When N at the coincidence interface of Rh(111) with N-terminated wurtzite AlN(000-1) (area per solute 0.75 nm², supercell with 4:3 surface cells, rotation angle 30°, in-plane strains in AlN of -0.1% and -0.1%) is calculated with GGA-PBEsol (remark: not checked against measurements; an idealized interface, with no sites tried inside the AlN), the solute binding energy at the most stable site relative to an interstitial site in bulk Rh, negative if bound is -0.29 eV.
When the band of the Si-O stretch of O bonded to Hf and Si (mixed with the Hf-O stretch of O bonded to Hf and Si; one mode per cell) at the reacting site before the step Hf-O-H* + HfCl4 → Hf-O-HfCl3* + HCl (earlier: HfCl4 binds at O-H and loses Cl as HCl, then H2O replaces the grafted group's Cl with OH, releasing HCl (three times)) on α-cristobalite SiO2(101) slab bearing 4.9 single silanols (≡Si-OH) per square nanometer of surface (in-plane cell area of 1.6 nm²) is calculated with GGA-PBEsol (remark: not checked against measurements), the surface-normal component of the infrared intensity per cell is 220 km/mol.
When 4-atom Mo nucleus on a Ru(0001) substrate (no reaction with the surface) is calculated with GGA-PBEsol (remark: the same calculation in r2SCAN+rVV10 missed its lab check), the energy of the heaped or upright form less the flat-lying form is 1.08 eV.
We ran r²SCAN on Au on Si's site next to N on Si's site in diamond cubic Si [Fd-3m] (charge 0, C3v symmetry, local vibrational mode: the only one, 2-fold degenerate) (remark: the ground state's spin is unsure; another spin is lower in r2SCAN) and found that its harmonic wavenumber shift Δν for ¹⁵N-for-¹⁴N substitution at the defect's nitrogen atom is -16.9 cm⁻¹.
We ran ωB97M-V//ωB97X-D3(BJ) on the reaction WI⁺(g) → W(g) + I⁺(g) (remark: not checked against measurements; includes a large, rough spin-orbit shift; a ground state's spin is unsure) and found that its 0 K dissociation energy is 5.55 eV.
We ran r²SCAN + one-dimensional multiphonon theory with HSE06 coupling on the H_i-W_In complex in monoclinic InGaZnO4 [P2/m, monoclinic] (ordered cation arrangement, at the In site with 6 O nearest neighbours, mean distance 2.19 Å, net magnetization 1 μB in charge state +3 and 2 μB in charge state +2) (remark: the pair isn't bound at some charges; the repulsion is overstated; such values missed their lab check badly, and real capture can be far faster) and found that its direct multiphonon hole capture cross-section at 300 K, charge state +2 is 2.4e-24 cm².
When an O atom (bonded to 3 Hf at 2.00 to 2.13 Å; 2.4 Å from the defect's centre; 4.1 Å into the amorphous HfO2 from the electrode's outer plane) at interstitial O (2.2 Å into the amorphous HfO2 from the electrode's outer plane) in a stack of amorphous HfO2 film with TaN(001) top and bottom electrodes and 4.8 × 10¹⁴ cm⁻² of extra oxygen is calculated with PBEsol ΔSCF on r²SCAN geometries (remark: atoms' shifts narrowly missed their lab check; one small model of the interface; the stack has a lower, rebuilt form; the shift's zero is unsure by a few tenths of an eV), the O 1s binding energy shift with respect to the average in defect-free amorphous HfO2 at 3–5.5 Å from the metal is 0.12 eV, the O 1s binding energy shift due to initial-state effects, taking as reference the mean line 3 to 5.5 Å from the metal in the defect-free amorphous HfO2 layer is 0.01 eV and the final-state binding-energy shift ΔE_final of O 1s w.r.t. the site average in pristine a-HfO2 at a distance of 3 to 5.5 Å from the metal is 0.11 eV.
When N(CH3)3 overlayer on Ni(111) (in-plane cell area 0.85 nm²) is calculated with r²SCAN+rVV10//rev-vdW-DF2 (remark: not checked against measurements), the average adsorption energy per adsorbate at a coverage of 1.2 nm⁻² (negative if bound) is -1.29 eV and the average adsorption energy per adsorbate at a coverage of 2.4 nm⁻² (negative if bound) is -1.04 eV.
We ran HISS on an O vacancy holding one H in amorphous In-Ga-Zn oxide (In:Ga:Zn = 2:1:3) (remark: a learned potential made the glass; not checked against measurements; in r2SCAN it would probably ionise first at some sites) and found that its σ of the lowest single-hop Em over sites (H transfer from metal to metal, charge +1) is 0.87 eV and its standard deviation among sites of the lowest single-hop barrier for hydrogen hopping from a metal to a hydroxyl, charge state +1 is 0.39 eV.
We ran CCSD(T)//PBE0-D3(BJ) on the gas-phase reaction Ni(PMe3)2 → Ni(PMe3) + PMe3 (remark: a ground state's spin is unsure; a large T1 diagnostic) and found that its bond dissociation enthalpy, ΔH_298 is 225.3 kJ/mol.
When the C_i defect in diamond-cubic Ge [Fd-3m, cubic] is calculated with HSE (remark: an unsure finite-size correction; a lower state may be missing; a charge may not be stable; this method missed its lab check on levels), the zero-phonon line for electron capture in charge state +1 is 0.41 eV.
We ran r²SCAN+rVV10//rev-vdW-DF2 on Al(CH3CH(CH2)CH3)3Br* → Al(CH3CH(CH2)CH3)3* + Br* on the Al/Sc-terminated Al3Sc(111) surface (remark: the same calculation in rev-vdW-DF2 missed its lab check; only an estimate, as no saddle converged) and found that its activation energy from the adsorbed reactant is 0.35 eV.
When a coherent epitaxial Ir layer on clean TiC(100) is calculated with GGA-PBEsol (remark: the same calculation in r2SCAN+rVV10 missed its lab check on wetting), the per-atom energy of deposited monolayer 1 relative to the unstrained bulk metal (negative if the film wets the substrate) is 0.98 eV, the differential formation energy per atom of monolayer 2 (reference: unstrained bulk metal) is 0.30 eV, the differential formation energy per atom of monolayer 3 (reference: unstrained bulk metal) is 0.48 eV, the Δγ for the first monolayer, bulk-metal reference is 1.68 J m-2 and the first-layer binding energy per atom with respect to isolated gas-phase atoms (positive if bound) is 7.40 eV.
We ran r²SCAN-D4//ωB97X-D3(BJ) on gaseous ZrCp⁺ (triplet, cation of: (cyclopentadienyl)zirconium) (remark: the singlet is spin-contaminated, so the true gap is probably about twice this) and found that its Eel(S = 0) − Eel(S = 1) is 0.17 eV.
When ordered Cd-for-Al substitution (1 per 8 Al sites) in AlN [P6_3mc, hexagonal] (B4 parent lattice, cell formula Al7CdN8, cell symmetry P3m1, total charge 0, shear plane (10-10), shear direction [-12-10], all other stresses zero) is calculated with r²SCAN, the net magnetisation per cell of 16 atoms at 0% shear deformation is 1 μB, the net magnetisation per cell of 16 atoms at 1.4% shear deformation is 1 μB, the net magnetisation per cell of 16 atoms at 3.5% shear deformation is 1 μB, the net magnetisation per cell of 16 atoms at 7% shear deformation is 1 μB, the net magnetisation per cell of 16 atoms at 10.5% shear deformation is 1 μB and the net magnetisation per cell of 16 atoms at 14% shear deformation is 1 μB.
When the Cl-for-Al substitution at the coincidence-type interphase boundary between (111)-oriented Al3Sc and (0001)-oriented Ru (one solute per 0.87 nm² of interface, lattice-matched at 3:13 surface cells with a 16.1° twist, mismatch strain of 2.7% and 2.7% taken up by Ru) is calculated with GGA-PBEsol (remark: the same calculation in r2SCAN missed its lab check; an idealized interface, with no sites tried inside the Ru; the two sides sheared, so it depends on the coverage; the conductor would break within itself first), the solute-induced change in the work of separation per solute atom in the Rice-Wang model, solute on the Ru side after fracture (negative = embrittling) is -1.76 eV.
When Lu-doped wurtzite AlN with Lu on 4.17% of cation sites (zero stress, single Al46Lu2N48 SQS, homogeneous polarization switching via the nonpolar h-BN-like phase) is calculated with HSE06 on r²SCAN+rVV10 geometries (remark: not checked against measurements), the ferroelectric switching barrier is 215.6 meV per formula unit.
We ran r²SCAN on interstitial H in NbN [P-6m2] (most stable site, H next to 3 Nb and 6 N) and found that its nearest H–Nb separation is 1.78 Å, its nearest H–N separation is 2.27 Å and its distance between the H atom and the closest Nb site of the perfect lattice is 1.72 Å.
We ran r²SCAN+rVV10 on 4-atom Sn nucleus on a W(110) substrate (lowest-energy isomer identified, without surface reaction) (remark: this method missed its lab check) and found that its Eb = [n E_adatom/slab − E_cluster/slab − (n − 1) E_slab]/n is 0.16 eV, its E_detach (one atom to an isolated adatom) is 0.21 eV, its E_bind per atom, free-atom reference (positive = stable) is 4.85 eV and its E_2 + E_2 − EN (adsorbed clusters, N the total number of atoms) is 0.15 eV.
When an O atom (of a hydroxyl; neighbours Ga at 2.05 Å (which has 5 O), Ga at 2.09 Å (6 O), In at 2.38 Å (5 O); H at 0.969 Å; 0.97 Å from the defect) at interstitial H (charge -1; as a hydroxyl; nearest metals Ga at 2.3 Å, Ga at 2.4 Å, Ga at 2.5 Å, In at 2.5 Å and In at 2.8 Å) in In-Ga-Zn oxide (amorphous, 2:3:1 metal atomic ratio) is calculated with r²SCAN (remark: such values missed their lab check; a learned potential made the glass; it may ionize in a larger cell; metals trap two of the electrons, and in HSE06 such forms are almost never as stable as charge +1), the C_Q (e²qQ/h) of ¹⁷O is -5.20 MHz and the quadrupolar asymmetry is 0.22.
We ran ωB97M-V/SMD//B3LYP-D4 with no outer waters on aqueous [Cu(CN)3]²⁻ (trigonal planar, singlet, ligand bound by 3 C; ligand, in any protonation state: cyanide) and found that its Wiberg bond order of the Cu–C bond to the ligand is 0.31.
We ran GGA-PBEsol on Pt on Cu's site in theta-CuAl2 [I4/mcm] (remark: not checked against measurements) and found that its lowest principal elastic dipole moment (positive sign: defect expands the lattice) is 3.1 eV, its intermediate principal elastic dipole component (sign convention: positive = expansive) is 3.1 eV and its highest principal component of the elastic dipole tensor, P_max (positive for expansion of the host) is 4.5 eV.
We ran transition-state theory on optB88-vdW//r²SCAN+rVV10 (no better than guessing on published processes) on the initial uptake of tetraisopropoxohafnium after the inhibitor (dimethylamino)trimethylsilane (100 Pa; a full layer wherever it stays) on bare Cu(111) versus amorphous SiO2 with 4.1 OH per nm² (precursor at 10 Pa) (remark: r2SCAN+rVV10 missed its lab check on sticking probabilities; first steps on ideal surfaces, not a film's selectivity; one patch of a glass that a learned potential made; the limits are for a further step that takes 1 s or no time; the slab has a lower form; this approach missed its lab check on selectivity; uptake on Cu(111) may be too high; uptake on SiO2 may be too high) and found that its lower limit of log_10[R_uptake(Cu(111))/R_uptake(SiO2)] at 250 °C is 11.0 and its upper estimate of log10 of the uptake rate on Cu(111) relative to SiO2 at 250 °C is 12.1.
We ran ωB97M-V//ωB97X-D3(BJ) on the gas-phase dissociation GaH3(PMe3) → GaH3 + PMe3 (remark: not checked against measurements) and found that its bond strength (BDE, 0 K) is 0.96 eV.